Within DD-PBE0 on HSE06 geometries, Sc on Ga's site next to interstitial N in wurtzite GaN [P63mc] (charge +1, spin 1, about Cs symmetry, nucleus: Sc with 6 N at 2.03 to 2.64 Å, part of the defect, 2.12 Å from the atom with the most spin) (remark: transition-metal guests' couplings missed their lab check) is found to have a Fermi contact hyperfine coupling of ⁴⁵Sc of 21.5 MHz and an axial ⁴⁵Sc HFC parameter b (A_∥ = A_iso + 2b) of 3.15 MHz.

A scandium–fluorine defect pair (Sc_Zr–F_O) in monoclinic zirconia [P21/c, no. 14] (charge +1, spin 1/2, on the O site with 3 Zr at a mean 2.09 Å, about C1 symmetry, nucleus: Sc with 6 O at 2.08 to 2.22 Å and 1 F at 2.19 Å, part of the defect, 2.16 Å from the atom with the most spin) was studied in r2SCAN on HSE06 geometries (remark: transition-metal guests' couplings missed their lab check), where its Fermi contact hyperfine coupling of ⁴⁵Sc equals -12.8 MHz and its axial ⁴⁵Sc HFC parameter b (A_∥ = A_iso + 2b) equals -0.21 MHz.

Within PBEsol on HSE06 geometries, Sc on Hf's site next to Ta on Hf's site in HfO2 [Pca21] (charge +1, spin 1/2, about C1 symmetry, nucleus: Sc with 7 O at 2.10 to 2.30 Å, part of the defect, 2.15 Å from the atom with the most spin) (remark: transition-metal guests' couplings missed their lab check; the electron may be partly the host's own) is found to have a Fermi contact hyperfine coupling of ⁴⁵Sc of -10.5 MHz and an axial ⁴⁵Sc HFC parameter b (A_∥ = A_iso + 2b) of -0.39 MHz.

A scandium–scandium defect pair (Sc_Si–Sc_Si) in 4H-silicon carbide (4H polytype, charge -1, spin 1/2, on the quasi-cubic site of Si and the quasi-cubic site of Si, about C1 symmetry, nucleus: Sc with 4 C at 2.09 to 2.13 Å, part of the defect, 2.12 Å from the atom with the most spin) was studied in PBEsol on HSE06 geometries (remark: transition-metal guests' couplings missed their lab check), where its Fermi contact hyperfine coupling of ⁴⁵Sc equals -2.83 MHz and its axial ⁴⁵Sc HFC parameter b (A_∥ = A_iso + 2b) equals 6.02 MHz.